First-principles data

formula & space group & system & functional & remark & result \\
\hline
amorphous Al2O3 on β-Ga2O3(-201) & - & Al atom (bonded to 4 O at 1.73 to 1.78 Å; 2.2 Å from the defect's centre; 2.9 Å into the amorphous Al2O3 from the interface) at an O vacancy (charge +2; 1.0 Å into the amorphous Al2O3 from the interface) in a stack & r2SCAN ΔSCF on HSE06 geometries & atoms' shifts narrowly missed their lab check; one small model of the interface; the glass has partly ordered; the frozen core made Al's shifts 12% off in test molecules & core-level Al 2p binding-energy shift (relative to the mean line inside the amorphous Al2O3 without the defect) 0.75 eV \\
HfZrO4 & Pc & Al on Hf's site next to La on Zr's site, polar orthorhombic phase, Hf and Zr in alternate (001) planes, charge -2, atom: Al with 5 O at 1.82 to 2.01 Å, part of the defect & PBEsol ΔSCF on r2SCAN geometries & such values missed their lab check, which had only other elements & core-level Al 2p binding-energy shift (relative to Al on Hf's site at charge -1) -0.23 eV \\
Si3N4 on the polar faces of Al0.25Ga0.75N & - & Al atom (bonded to 3 N at 1.76 to 1.89 Å; 2.2 Å from the defect's centre; 1.1 Å into the Al0.25Ga0.75N from the interface at the N face (000-1) of Al0.25Ga0.75N) at an N vacancy (charge +1; 3.3 Å into the Al0.25Ga0.75N from the interface at the N face (000-1) of Al0.25Ga0.75N) in a stack & HSE06 ΔSCF & atoms' shifts narrowly missed their lab check; one small model of the interface; the frozen core made Al's shifts 12% off in test molecules & core-level Al 2p binding-energy shift (relative to the same atom without the defect) 1.01 eV \\
amorphous ZrO2 on amorphous Al2O3 & - & Al atom (bonded to 4 O at 1.84 to 1.87 Å; 1.7 Å from the defect's centre; 2.7 Å into the amorphous Al2O3 from the interface) at an O vacancy (charge 0; 1.1 Å into the amorphous Al2O3 from the interface) in a stack & r2SCAN ΔSCF on HSE06 geometries & atoms' shifts narrowly missed their lab check; one small model of the interface; the frozen core made Al's shifts 12% off in test molecules & core-level Al 2p binding-energy shift (relative to the mean line inside the amorphous Al2O3 without the defect) -0.98 eV \\
a-Al₂O₃/a-InGaZn₄O₇ stack & - & Al atom (bonded to 5 O at 1.76 to 1.90 Å; 4.6 Å from the defect's centre; 3.3 Å into the amorphous Al2O3 from the other interface) at an O vacancy with added H (charge +3; 3.7 Å into the amorphous Al2O3 from the interface) in a stack & r2SCAN ΔSCF on HSE06 geometries & atoms' shifts narrowly missed their lab check; one small model of the interface; includes a wider rearrangement of the stack; atoms move off their sites; the passivant doesn't stay bonded at the defect; a lower structure may be missing; the frozen core made Al's shifts 12% off in test molecules & core-level Al 2p binding-energy shift (relative to the mean line inside the amorphous Al2O3 without the defect) 0.97 eV \\
pseudomorphic Al₀.₂₅Ga₀.₇₅N/GaN(0001) & - & Al atom (bonded to 3 N at 1.85 to 1.86 Å; 2.0 Å from the defect's centre; 6.1 Å into the Al0.25Ga0.75N from the interface at the N face (000-1) of GaN) at an N vacancy (charge +1; 6.1 Å into the Al0.25Ga0.75N from the interface at the Ga face (0001) of GaN) in a stack & PBEsol ΔSCF on HSE06 geometries & atoms' shifts narrowly missed their lab check; one small model of the interface; the alloy is an ordered stand-in; the frozen core made Al's shifts 12% off in test molecules & core-level Al 2p binding-energy shift (relative to the same atom without the defect) 0.73 eV; initial-state part of the Al 2p shift (relative to the same atom without the defect) 1.07 eV; final-state (screening) part of the Al 2p shift (relative to the same atom without the defect) -0.34 eV \\
Al₂O₃ on (0001) GaN & - & Al atom (bonded to 5 O at 1.82 to 2.05 Å; 2.2 Å from the defect's centre; 2.1 Å into the amorphous Al2O3 from the interface at the Ga face (0001) of GaN) at an O vacancy (charge 0; 1.1 Å into the amorphous Al2O3 from the interface at the Ga face (0001) of GaN) in a stack & r2SCAN ΔSCF on HSE06 geometries & atoms' shifts narrowly missed their lab check; one small model of the interface; the glass has partly ordered; the frozen core made Al's shifts 12% off in test molecules & core-level Al 2p binding-energy shift (relative to the same atom without the defect) -0.08 eV \\
aluminium arsenide & - & Ti on the Al site, charge +1, atom: Al with 4 As at 2.45 to 2.50 Å, 4.0 Å from the defect & HSE06 ΔSCF on r2SCAN geometries & such values missed their lab check, which had only other elements; one k-point can split like atoms by about 0.3 eV & core-level Al 2p binding-energy shift (relative to the perfect crystal) 0.36 eV \\